1. KTeO2Br [P21/m, no. 11]: r2SCAN energy separation ΔE to the next valence band 0.00 eV
2. C9H13NO3 [P21, no. 4]: r2SCAN+rVV10 energy separation ΔE to the next valence band 0.00 eV
3. CsRbMgPb [Ama2]: r2SCAN energy separation ΔE to the next valence band 0.08 eV
4. AlMgKH6 [P312, no. 149]: r2SCAN energy separation ΔE to the next valence band 0.00 eV
5. K3SbS3 [P213, no. 198]: r2SCAN+rVV10 energy separation ΔE to the next valence band 0.00 eV
6. SrCa4Se5 [C2/m]: r2SCAN+rVV10 energy separation ΔE to the next valence band 0.00 eV
7. Li4NBr [R-3m, no. 166]: r2SCAN energy separation ΔE to the next valence band 0.00 eV
8. Ca3SeO10Te2 [P21, no. 4]: r2SCAN energy separation ΔE to the next valence band 0.16 eV
9. CuYRaSe3 [Cmcm, no. 63]: r2SCAN+rVV10 energy separation ΔE to the next valence band 0.03 eV
10. K2CaCd2O4 [C2/m]: r2SCAN energy separation ΔE to the next valence band 0.00 eV
11. LaTl3O6 [P21/m, no. 11]: r2SCAN energy separation ΔE to the next valence band 0.00 eV
12. KNa5Br6 [C2/m]: r2SCAN+rVV10 energy separation ΔE to the next valence band 0.00 eV
13. Fr2PoBr4Cl2 [I4/mmm, no. 139]: r2SCAN+rVV10 energy separation ΔE to the next valence band 0.34 eV
14. Ba2ErNbO6 [Fm-3m]: r2SCAN energy separation ΔE to the next valence band 0.00 eV
15. CeNaKSe3 [P21/m, no. 11]: r2SCAN+rVV10 energy separation ΔE to the next valence band 0.00 eV
16. ZrRb2Cl4F2 [C2/m, no. 12]: r2SCAN+rVV10 energy separation ΔE to the next valence band 0.04 eV
17. PaCeAsN2 [I4mm, no. 107]: r2SCAN energy separation ΔE to the next valence band 0.00 eV
18. CsSbTeO6 [Imma, no. 74]: r2SCAN energy separation ΔE to the next valence band 0.00 eV
19. SnSrSe2 [P21/c, no. 14]: r2SCAN+rVV10 energy separation ΔE to the next valence band 0.18 eV
20. ScCs2I5 [I4mm, no. 107]: r2SCAN+rVV10 energy separation ΔE to the next valence band 0.01 eV
21. MgAs2Te4 [R-3m, no. 166]: r2SCAN+rVV10 energy separation ΔE to the next valence band 0.11 eV
22. Rb6AuH3Cl2 [C2/m]: r2SCAN+rVV10 energy separation ΔE to the next valence band 0.00 eV
23. Fr2Al2As2O7 [Imm2]: r2SCAN energy separation ΔE to the next valence band 0.39 eV
24. C11H12ClO4P [P-1]: r2SCAN+rVV10 energy separation ΔE to the next valence band 0.19 eV
25. C8N2F4 [P212121, no. 19]: r2SCAN+rVV10 energy separation ΔE to the next valence band 0.00 eV
26. Y2RhSbO7 [Imma]: r2SCAN energy separation ΔE to the next valence band 0.64 eV
27. NbScO4 [I41/a, no. 88]: r2SCAN energy separation ΔE to the next valence band 0.00 eV
28. Sr3C3H2 [Cmcm, no. 63]: r2SCAN energy separation ΔE to the next valence band 0.00 eV
29. Cs3AsO4 [Pnma, no. 62]: r2SCAN energy separation ΔE to the next valence band 0.00 eV
30. PdLi2O2 [Immm, no. 71]: r2SCAN energy separation ΔE to the next valence band 0.18 eV
31. C11H10BrNO2 [P21, no. 4]: r2SCAN+rVV10 energy separation ΔE to the next valence band 0.00 eV
32. PS2 [P21, no. 4]: r2SCAN+rVV10 energy separation ΔE to the next valence band 0.04 eV